Computed values

We ran r²SCAN on ScAlZrO5 in Amm2 (at 6 GPa) (remark: doubtful) and found that its hole effective mass m_h* harmonically averaged over directions is 1.632 m0.

When witherite (barium carbonate) in Pnma, No. 62 is calculated with GLLB-SC, the hole effective mass m_h* harmonically averaged over directions is 4.204 m0.

We ran PBEsol on Sc2InAlO6 in P-6m2 and found that its hole effective mass m_h* harmonically averaged over directions is 1.308 m0.

We ran PBE on Y3Sc4AlN8 in Pm, No. 6 (remark: doubtful: the gap is so narrow that the bands may be inverted) and found that its hole effective mass m_h* harmonically averaged over directions is 0.452 m0.

We ran PBE on GeHf2O6 in C2, No. 5 (remark: doubtful) and found that its hole effective mass m_h* harmonically averaged over directions is 3.270 m0.

We ran LDA on W2Mo2Se7Te in P3m1, No. 156 and found that its hole effective mass m_h* harmonically averaged over directions is 1.325 m0.

When PbGeO2 in Cm, No. 8 is calculated with rev-vdW-DF2 (remark: doubtful), the hole effective mass m_h* harmonically averaged over directions is 2.239 m0.

When MgCdZn2Te4 in Pm (-2.25% biaxial strain in the (001) plane, other dimensions held) is calculated with PBE+D3, the hole effective mass m_h* harmonically averaged over directions is 0.249 m0.

When a 2D sheet of ordered Hf0.5Zr0.5Se2 (uniaxially strained in-plane by -2.4%, normal to a shortest lattice vector) is calculated with GLLB-SC, the hole effective mass m_h* harmonically averaged over directions is 0.195 m0.

We ran SCAN on Bi2FeAlO6 in R3, No. 146 (remark: doubtful) and found that its hole effective mass m_h* harmonically averaged over directions is 1.954 m0.

When SnSi2O6 in C2, No. 5 (at 16 gigapascals) is calculated with GLLB-SC (remark: doubtful), the hole effective mass m_h* harmonically averaged over directions is 1.658 m0.

When MgZr2O5 in Cmcm, No. 63 (biaxial ε_∥ = -1.5%, (001) plane) is calculated with PBE (remark: doubtful), the hole effective mass m_h* harmonically averaged over directions is 1.553 m0.

We ran PBEsol on Al3TaO7 in Cmmm and found that its hole effective mass m_h* harmonically averaged over directions is 0.930 m0.

When LaBiAl2O6 in P4/mmm, No. 123 is calculated with PBEsol (remark: doubtful), the hole effective mass m_h* harmonically averaged over directions is 1.194 m0.

When ScGaO3 in C2/m, No. 12 is calculated with r²SCAN, the hole effective mass m_h* harmonically averaged over directions is 2.075 m0.

We ran LDA on ordered HfS1.75Se0.25 in P3m1, No. 156 (biaxial ε_∥ = -2.25%, (0001) plane) and found that its hole effective mass m_h* harmonically averaged over directions is 0.295 m0.

When CsAu3Se2 in P-3m1, No. 164 (cell parameters taken from CsAu3S2) is calculated with PBE, the hole effective mass m_h* harmonically averaged over directions is 0.603 m0.

When LiBiHf2O6 in C2/m, No. 12 (biaxial ε_∥ = +1.6%, (001) plane) is calculated with PBE (remark: doubtful), the hole effective mass m_h* harmonically averaged over directions is 2.165 m0.

We ran PBE on MgZnSSe in P3m1, No. 156 (biaxial ε_∥ = +1.5%, (0001) plane) and found that its hole effective mass m_h* harmonically averaged over directions is 0.513 m0, its strain energy is 2.980 meV atom⁻¹ and its average in-plane stress (tensile positive) is 1.419 GPa.

When Si2GeO6 in C2, No. 5 (biaxial ε_∥ = +1.5%, (001) plane) is calculated with PBE (remark: doubtful), the hole effective mass m_h* harmonically averaged over directions is 3.522 m0.

When AuAlO2 in R-3m is calculated with LDA (remark: doubtful), the hole effective mass m_h* harmonically averaged over directions is 0.420 m0.

When SrPbHf2O6 in P4/mmm is calculated with SCAN (remark: doubtful), the hole effective mass m_h* harmonically averaged over directions is 1.491 m0.

When delta-H3AlO3 (biaxial ε_∥ = -1%, (001) plane) is calculated with PBE (remark: doubtful), the hole effective mass m_h* harmonically averaged over directions is 2.295 m0.

We ran PBE on SrFe2ZrO6 in R32, No. 155 (remark: doubtful) and found that its hole effective mass m_h* harmonically averaged over directions is 1.547 m0.